Q: What does harmonic transition-state theory on RPBE//rev-vdW-DF2 give for breakdown of Al(CH₃)Br already adsorbed on molybdenum (110) into AlBr* and CH₃* (remark: the barrier may be far too high, as the path may not begin at the reactant's lowest pose; no saddle, as the path falls straight to the products)?
A: The log10 kb (s⁻¹ per site, unit coverages) at 300 °C is 6.6.

Task: estimate the harmonic transition-state theory on optB88-vdW//rev-vdW-DF2 result for the reaction Ru(EtCp)(dmpd)* + O* → Ru(CH3C(CH)CHC(CH2)CH3)(EtCp)* + OH* on Ru(10-15) (dmpd: 2,4-dimethylpentadienyl) (remark: the same calculation in rev-vdW-DF2 missed its lab check on barriers).
Answer: log10 kb (s⁻¹ per site, unit coverages) at 300 °C 1.8

Task: estimate the harmonic transition-state theory on RPBE//rev-vdW-DF2 result for SiBrI* → SiBr* + I* on the Si-terminated tetragonal MoSi₂(112) surface (remark: the surface itself rearranges).
Answer: log10 kb (s⁻¹ per site, unit coverages) at 300 °C 7.6